## CuCl2(001) facet, ligand transfer Cl* + Zn(C2H5)2 → C2H5* + ZnCl(C2H5), which hands C2H5 to a top Cu atom (originally bonded to 4 Cl), 1.67 nm² cell
r2SCAN+rVV10 results
remark: a lower magnetic state may exist
r(C-Cu) at the TS, bond formed: 2.40 Å
r(Zn-Cl) at the TS, bond formed: 2.42 Å
r(Zn-C) at the TS, bond broken: 2.14 Å
r‡(Cl-Cu), shorter of two cleaved bonds: 2.25 Å
Cl–Cu distance at the saddle point, longer of two bonds broken by the reaction: 2.40 Å
lower bound on the imaginary frequency of the transition state: 52 cm^-1